Simulation summary

## (110) ZrAu2 surface (I4/mmm, No. 139), 12.5 Å slab
r2SCAN results
work function φ: 4.37 eV

## HfGeO4 (C2/c, No. 15)
HSE06 results
calculated largest eigenvalue gap in the neighborhood of the Fermi level: 6.188 eV
calculated highest occupied to lowest unoccupied eigenvalue gap: 6.188 eV